Calculated properties

a parallel bilayer of WSi2N4 midway between AbBcBbA BcCaCcB and AbBcBbA CaAbAaC stacking, under a vertical pressure of 8 GPa, sites lettered from the bottom, anions in capitals by optB86b-vdW (remark: not checked against measurements) => energy (enthalpy) relative to AbBcBbA BcCaCcB stacking 39.08 meV per unit cell, interlayer spacing between the facing atomic planes 2.645 Å